Simulation summary

alpha-Al₂O₃ (R3̄c), Nb_{Al} defect, charge 0, spin 1, about C3 symmetry, nucleus: Nb with 6 O at 2.04 to 2.13 Å, part of the defect and with the most spin | DD-PBE0 on HSE06 geometries (remark: transition-metal guests' couplings missed their lab check; the orbital term is left out, and may be large) | axial part (A∥ − A_iso)/2 of the niobium-93 hyperfine tensor -39.1 MHz
Zn_Hf near the a-HfO₂/a-InGa₃Zn₂O₈ interface, 5.6 Å from interface 2 in a-HfO₂, coordinated by 7 O | HSE (remark: one site in one model; includes a wider rearrangement of the stack; involves a charge at which the stack's own anions bond to each other; not converged with the cell's size; this method missed its lab check) | spacing of the (q/q−1) and (q+1/q) charge transition levels, U_eff = ε(q/q−1) − ε(q+1/q), at q = +1 -0.76 eV | spacing of the (q/q−1) and (q+1/q) charge transition levels, U_eff = ε(q/q−1) − ε(q+1/q), at q = 0 1.04 eV | spacing of the (q/q−1) and (q+1/q) charge transition levels, U_eff = ε(q/q−1) − ε(q+1/q), at q = -1 -0.43 eV
beta-Ga2O3 (C2/m), Li on Ga's site next to Ti on Ga's site, in its lowest form at each charge | r²SCAN (remark: not checked against measurements) | (+/0) donor level above the valence band 0.27 eV | pressure coefficient of the (+1/0) transition level relative to the valence band maximum -10 meV/GPa | pressure coefficient of E_C − ε(+1/0) 55 meV/GPa
polar orthorhombic (Pca21) ZrO₂ with Be on 3.12% of the cation sites and compensating vacancies on 1.56% of the O sites, (111)-oriented film at +2% epitaxial strain, biaxial, one Zr₃₁BeO₆₃ special quasirandom structure, uniform switching through the t-phase | LDA (remark: the same calculation in r2SCAN+rVV10 missed its lab check; real films switch at far lower fields) | E_c,int from the path's maximum slope, forward direction 11.8 MV/cm | intrinsic coercive field from the maximum slope of the switching path, backward 6.1 MV/cm
the aqueous cleavage of the Sc-O bond of Sc(OH)2(H2O)-OSc(OH)2(H2O) (a cluster model of Sc2O3) by HF with H3O⁺, 3 further explicit waters, etchant at 1 mol/L, its parts already together, a path on which the metal first binds the new group | ωB97M-V/SMD//B3LYP-D4 (remark: this method missed its lab check; the metal has fewer neighbors than in many solids, so may react far more easily than its film; the metal may hold too few waters; ωB97M-V's barriers on metals are below measured ones; forms with a further bridge, which can be much lower, were left out) | in vacuo electronic energy contribution to the free energy of activation at 25 °C 126.9 kJ/mol | solvation contribution to the Gibbs free energy of activation (implicit solvent, 25 °C) -67.7 kJ/mol | ZPE contribution to ΔG‡ at 25 °C -8.0 kJ/mol | thermal enthalpy component of the free energy barrier at 25 °C 2.8 kJ/mol | contribution of the entropy of activation to ΔG‡ at 25 °C (−TΔS‡) -6.6 kJ/mol
β-Si₃N₄, Si_{N}–Ti_{Si}, charge +2, spin 3/2, on the N site with 3 Si at a mean 1.74 Å, about Cs symmetry, nucleus: Si with 3 N at 1.73 to 1.76 Å, 2.56 Å from the atom with the most spin, mean of 2 alike | r²SCAN on HSE06 geometries (remark: the ground state is unsure; the isotropic part lacks core polarization) | Si-29 contact hyperfine constant -57.3 MHz | anisotropic part b of the silicon-29 hyperfine interaction (where A∥ = a + 2b) -5.86 MHz
4H-SiC, Ga_{Si}–Si_{C}, 4H polytype, charge 0, spin 1/2, on the hexagonal site of Si and the quasi-cubic site of C, about Cs symmetry, nucleus: Si with 3 Si at 2.15 to 2.16 Å and 1 Ga at 2.29 Å, part of the defect and with the most spin | PBEsol on HSE06 geometries (remark: a mean over unlike nuclei or directions) | ∫(ρ↑ − ρ↓) dV over the atom's Voronoi cell 0.301 electrons
GaF3(01-12) at its sixfold site, reaction Ga* + F* + HNMe2(g) → Ga(NMe2)* + HF(g) at a top Ga atom (originally bonded to 6 F), 2.01 nm² cell | RPBE//r²SCAN+rVV10 (remark: not checked against measurements; a state may be metastable) | ligand-uptake reaction energy 0.93 eV
wurtzite ZnO with Be on 8.33% of the cation sites, (0001) film at +3% biaxial strain, one quasi-random Zn44Be4O48 cell, lowest unconstrained path found for polarization reversal in 48 formula units | r²SCAN+rVV10 (remark: not checked against measurements) | energy barrier for polarization reversal 48.8 meV per formula unit
diffusion of N along the Rh(111)–TaN(0001) coincidence boundary, with Ta-terminated WC-type TaN, 16:13 supercell match, relative rotation 13.9°, with the strain (1.5% and 1.5%) applied to TaN | r²SCAN (remark: this method missed its lab check; an idealized interface) | [1̄01] diffusion activation energy, migration plus any defect formation 2.13 eV | [12̄1] diffusion activation energy, migration plus any defect formation 2.13 eV | minimum activation energy over directions, referenced to bulk diffusion 0.90 eV | Q_gb,min − Q_bulk + E_seg -1.44 eV
AlN (P63mc) with Se on 1.39% of the N sites (6.7×10²⁰ cm⁻³), periodic array of neutral dopants, at the undoped r2SCAN lattice, site symmetry m | r²SCAN (remark: not checked against measurements) | average first-shell distance around selenium 2.311 angstrom | shortest nearest-neighbour bond length at the selenium atom 2.280 angstrom | longest bond distance from Se to its first coordination shell 2.357 angstrom | off-site displacement of the selenium atom 0.11 angstrom | total moment μ_tot per dopant 1 Bohr magnetons | mean NN distance d_NN of the replaced atom (undoped host) 1.891 angstrom
amorphous InZnO_x (In/Zn = 1/3), O atom (bonded to 2 In and 2 Zn at 1.99 to 2.43 Å), defect-free, melt-quenched sample 5 | HSE06 on r²SCAN geometries (remark: such values missed their lab check; a learned potential made the glass) | electric quadrupole coupling constant C_Q of the O-17 nucleus -2.09 MHz
Sn-N scission by OH⁻ at an oxidized Sn nitride surface (aqueous, cluster model SnF₃-NHSn(OH)₃), hydrolysis reaction, 3 additional explicit waters, etchant concentration 1 mol/L | ωB97M-V/C-PCM//B3LYP-D4 (remark: this method missed its lab check; rough, as its top isn't a saddle; the metal has fewer neighbors than in many solids, so may react far more easily than its film; the metal may hold too few waters; ωB97M-V's barriers on metals are below measured ones; forms with a further bridge, which can be much lower, were left out) | Gibbs free energy barrier at 25 °C (largest rise from the reactants or any preceding minimum) 92.0 kJ/mol | log10 of the per-bond transition state theory rate in s⁻¹ at 25 °C in 1 M etchant -3.3
reaction (CH₃)₂NNH₂* → N(CH₃)₂* + NH₂* on Mo(110) precovered with 2.3 (EtCp) per nm², 1.75 nm² surface supercell | harmonic transition-state theory on r²SCAN+rVV10//rev-vdW-DF2 (remark: the same calculation in rev-vdW-DF2 missed its lab check on clean surfaces' barriers; any barrier to entering the layer is left out; may be too fast, as any rise to the separated fragments isn't counted) | log10 of the probability of reaction per impinging gas molecule at 300 °C, provided the layer does not block it -0.7
amorphous In-Ga-Zn oxide (In:Ga:Zn = 1:4:1), O atom (bonded to 1 In, 2 Ga and 1 Zn; 2.68 Å from the defect) at an O vacancy holding one H (charge +1; as H on metal; the missing O was bonded to 2 Ga; nearest metals Ga at 1.8 Å, Ga at 2.4 Å, Zn at 2.7 Å, Ga at 2.9 Å and Zn at 3.0 Å) | r²SCAN (remark: such values missed their lab check; a learned potential made the glass) | electric quadrupole coupling constant C_Q of the O-17 nucleus -2.57 MHz | asymmetry parameter of the nuclear quadrupole interaction 0.22
amorphous InGaO_x (In/Ga = 1/2), O atom (bonded to 1 In and 2 Ga; 3.34 Å from the defect) at an O vacancy (charge +2; the missing O was bonded to 1 In and 2 Ga; nearest metals Ga at 1.7 Å, Ga at 2.0 Å, In at 2.5 Å, Ga at 3.0 Å and Ga at 3.0 Å) | r²SCAN (remark: such values missed their lab check; a learned potential made the glass) | electric quadrupole coupling constant C_Q of the O-17 nucleus 6.27 MHz | asymmetry parameter of the nuclear quadrupole interaction 0.46
IrSi (Pnma), dissolved Re, rich limits set by the pure elements or spontaneous vacancies, ignoring other compounds | RPBE on r²SCAN geometries (remark: the same calculation in r2SCAN missed its lab check) | Ir-rich equilibrium activation enthalpy of diffusion via V_Ir, with its most stable site as the zero of energy 4.27 eV | equilibrium activation energy Q for diffusion via Ir vacancies in the Si-rich limit, measured from its lowest-energy site 2.94 eV
C1 N4 Si2 (Aea2), Coᵢ defect | r²SCAN with HSE06 band edges (remark: a lower state may be missing; the carriers may be the host's own; a charge may not be stable) | lowest value of q among the stable charge states -3 e
Hf(NMe2)4 adsorbed on bare Ge(111), with adatoms and rest atoms (2×2), molecular adsorption, coverage 0.60 nm⁻² | ωB97M-V//r²SCAN+rVV10 (remark: the same calculation in r2SCAN+rVV10 missed its lab check) | adsorption energy, negative when adsorption is favourable -1.58 eV
reaction in water of the OH⁻ anion with the silicon nitride model compound SiF₃-NHSi(NH₂)₃ to break the Si–N bond, 3 additional explicit H₂O, etchant at 1 mol L⁻¹, associative reaction path | ωB97M-V/C-PCM//B3LYP-D4 (remark: this method missed its lab check) | complexation free energy at 25 °C (reactant complex minus separated reactants) 22.1 kJ/mol | free energy of TS1 (Si–O formation with H transfer) relative to the isolated reactants at 25 °C 32.3 kJ/mol | free energy of intermediate 1 (adduct) at 25 °C with respect to the separated reactants -61.4 kJ/mol | free energy of the hydrogen-transfer transition state TS2 with respect to the isolated reactants at 25 °C -0.3 kJ/mol | ΔG(IM2) relative to isolated reactants (adduct, T = 25 °C) -10.1 kJ/mol | relative Gibbs energy of intermediate 3 (adduct, 25 °C, separated reactants = 0) -28.6 kJ/mol
amorphous InZnO_x (In/Zn = 1/2), O atom (neighbours In at 2.04 Å (which has 5 O), Zn at 2.06 Å (5 O), Zn at 2.12 Å (4 O), In at 2.13 Å (5 O)), defect-free, melt-quenched sample 2, broadened by 1 eV, energy scale aligned to the experimental peak of ZnO | r²SCAN with half a core hole (remark: not checked against measurements; a learned potential made the glass) | O K-edge σ_abs at peak 1 of 3 0.86 Mb | oxygen K-edge photoabsorption cross section at peak 2 of 3 1.04 Mb | O K-edge absorption cross section at the 3rd of 3 peaks 0.54 Mb
the reaction SiCl2I* → SiCl2* + I* on Ni/Si-terminated NiSi(010) (axes b < a < c) | r²SCAN+rVV10//rev-vdW-DF2 (remark: the same calculation in rev-vdW-DF2 missed its lab check) | energy barrier for the surface reaction from the adsorbed initial state 0.15 eV
amorphous multicomponent oxide with In, Ga and Zn cations in a mole ratio of 1:2:1, Zn atom (bonded to 4 O at 1.89 to 2.44 Å), defect-free, melt-quenched sample 6 | r²SCAN (remark: such values missed their lab check; a learned potential made the glass) | C_Q(⁶⁷Zn) 40.2 MHz | asymmetry parameter of the nuclear quadrupole interaction 0.23
the reactant complex of the gas-phase protolysis IrCl3 + (CH3)2NNH2 → Ir(CH3N(CH3)NH)Cl2 + HCl, triplet | ωB97M-V//ωB97X-D3(BJ) (remark: not checked against measurements; strong spin-orbit coupling is left out) | enthalpy minus the summed enthalpies of the isolated reactants, all at 298 K -184.2 kJ/mol